| compound | space group | method | volume [Å³ per atom] |
|---|---|---|---|
| BaFe2OSe2 | Pmmn | r²SCAN | 23 |
| orthorhombic UO2(OH)2·H2O | Pnc2, No. 30 | r2SCAN+rVV10 | 11 |
| orthorhombic HfIrSi | Pnma, No. 62 | PBE | 16 |
| vacancy-ordered double perovskite K2PdBr6 | - | r2SCAN+rVV10 | 29 |